Calculated properties

Within PBEsol, BaSrHfSnO6 (P42/mmc) is found to have a shear modulus (VRH average) of 100.5 GPa, a Young's modulus E in the Hill approximation of 250.6 GPa and an E − E(F-43m ordering) of 5.877 meV/atom.